Compound; System; Theory; Remark; Result
gaseous GeCl3(dmp); name: trichloro(3-dimethylaminopropyl)germane; ωB97M-V//ωB97X-D3(BJ); -; change in the cation's energy on relaxing from the neutral's geometry -1.05 eV
gaseous RuCpH; name: (cyclopentadienyl)hydridoruthenium; ωB97M-V//ωB97X-D3(BJ); -; change in the cation's energy on relaxing from the neutral's geometry -0.32 eV
gaseous MoOCl(NEtMe); name: chloro(ethylmethylamido)oxomolybdenum; ωB97M-V//ωB97X-D3(BJ); "a ground state's spin is unsure; spin-contaminated"; change in the cation's energy on relaxing from the neutral's geometry -0.45 eV
gaseous Si(allyl)H3; name: (allyl)silane; ωB97M-V//ωB97X-D3(BJ); -; change in the cation's energy on relaxing from the neutral's geometry -0.57 eV
gaseous nHexNH2; name: hexylamine; ωB97M-V//ωB97X-D3(BJ); -; change in the cation's energy on relaxing from the neutral's geometry -0.80 eV
gaseous RhMe2; name: dimethylrhodium; ωB97M-V//ωB97X-D3(BJ); a ground state's spin is unsure; change in the cation's energy on relaxing from the neutral's geometry -0.09 eV
gaseous GeF4(NHMe2); name: (dimethylamine)tetrafluorogermanium; ωB97M-V//ωB97X-D3(BJ); -; change in the cation's energy on relaxing from the neutral's geometry (the cation is in loosely held pieces) -2.80 eV
gaseous B(NMe2); name: (dimethylamido)boron; ωB97M-V//ωB97X-D3(BJ); -; change in the cation's energy on relaxing from the neutral's geometry -0.15 eV